First-principles data

## diamond cubic Si in Fd-3m, interstitial Ru, charge +1, spin 1/2, about D2d symmetry, nucleus: Si with 4 Si at 2.33 to 2.40 Å and 1 Ru at 2.44 Å, 2.44 Å from the atom with the most spin, mean of 4 alike
HSE06 results
remark: the isotropic part lacks core polarization
²⁹Si A-tensor principal component of least magnitude: 0.10 MHz
²⁹Si hyperfine parameter A<sub>2</sub> (principal values ordered by magnitude): -0.67 MHz
silicon-29 hyperfine interaction along the principal axis of strongest coupling: -25.9 MHz